First-principles data

trigonal HgPb2SeTe2 in P-3m1, No. 164 by DFT-PBE -> formation enthalpy -0.30 eV atom⁻¹
monoclinic ordered Ga0.2In0.8As in Cm, No. 8 by DFT-r2SCAN -> formation enthalpy -0.39 eV atom⁻¹
orthorhombic WAsBi in Pmn21, No. 31 by PW91 -> formation enthalpy 0.41 eV atom⁻¹
trigonal In6N5P in P3m1, No. 156 by PET-MAD-S 1.6 (machine-learned potential) -> formation enthalpy -0.08 eV atom⁻¹
orthorhombic NbHf2Sc in Pmm2, No. 25 by PET-OMAD-S (machine-learned potential) -> formation enthalpy 0.09 eV atom⁻¹
tetragonal Ga8CoY2 in P4/mmm, No. 123 by r2SCAN+rVV10 -> formation enthalpy -0.51 eV atom⁻¹
cubic Cd3Na2Te4 in P-43m, No. 215 by DFT (LDA) -> formation enthalpy -0.49 eV atom⁻¹
rhombohedral CdMgSSe in R3m, No. 160 by DFT-PBE (remark: doubtful: it includes the strain energy of another functional's geometry) -> formation enthalpy -0.98 eV atom⁻¹